First-principles data

Within HSE06-D3(BJ)//r2SCAN+rVV10, the reaction O-H* + Ru(EtCp)(dmpd) → O-Ru(EtCp)* + Hdmpd (Ru(EtCp)(dmpd) = (2,4-dimethylpentadienyl)(ethylcyclopentadienyl)ruthenium) at a full inhibitor layer of acetic acid (bound by AcOH + OH* → C2H3O2* + H2O; 3.4 per nm²) on a-SiO2 (4.1 OH/nm²) (1.45 nm² cell) (remark: not checked against measurements; crowded by its periodic images; from a constrained structure, not a true saddle; one patch of a glass that a learned potential made; the slab has a lower form) is found to have an activation barrier (from the adsorbed state) of 1.97 eV.